Calculated properties

MnN2 (space group P-4m2, tetragonal), double counting: following, bands: pbesol, kelvin: 600
functional: PBEsol+DMFT at 600 K
magnetic ions' share of the states at the poorer edge of the gap by DMFT, taken as 0 if there is no gap or a wide band sets it: 0.00 %
mean lasting moment of the Mn atoms by DMFT: 0.20 μB

Fe3O4 (space group Imma), double counting: fixed, bands: pbesol, kelvin: 600
functional: PBEsol+DMFT at 600 K with a fixed double counting
magnetic ions' share of the states at the poorer edge of the gap by DMFT, taken as 0 if there is no gap or a wide band sets it: 0.00 %

CoSn2 (space group I4/mcm, tetragonal), double counting: fixed, bands: pbesol, kelvin: 600
functional: PBEsol+DMFT at 600 K with a fixed double counting
magnetic ions' share of the states at the poorer edge of the gap by DMFT, taken as 0 if there is no gap or a wide band sets it: 0.00 %

Sr2Ru3O9 (space group I23, cubic), j: 0.31, double counting: following, bands: pbesol, kelvin: 600
functional: PBEsol+DMFT at 600 K with J = 0.31 eV
magnetic ions' share of the states at the poorer edge of the gap by DMFT, taken as 0 if there is no gap or a wide band sets it: 0.00 %

CoPtSi (space group Pnma, orthorhombic), double counting: fixed, kelvin: 600
functional: PBEsol+DMFT at 600 K with a fixed double counting
magnetic ions' share of the states at the poorer edge of the gap by DMFT, taken as 0 if there is no gap or a wide band sets it: 0.00 %

HfTiCrMn3 (space group R3m, rhombohedral), double counting: fixed, bands: pbesol, kelvin: 600
functional: PBEsol+DMFT at 600 K with a fixed double counting
magnetic ions' share of the states at the poorer edge of the gap by DMFT, taken as 0 if there is no gap or a wide band sets it: 0.00 %

MnMoO6 (space group Pc, monoclinic), double counting: following, bands: pbesol, kelvin: 600
functional: PBEsol+DMFT at 600 K
magnetic ions' share of the states at the poorer edge of the gap by DMFT, taken as 0 if there is no gap or a wide band sets it: 0.00 %

FeNiAl2 (space group P4/mmm, tetragonal), double counting: fixed, kelvin: 600
functional: PBEsol+DMFT at 600 K with a fixed double counting
magnetic ions' share of the states at the poorer edge of the gap by DMFT, taken as 0 if there is no gap or a wide band sets it: 0.00 %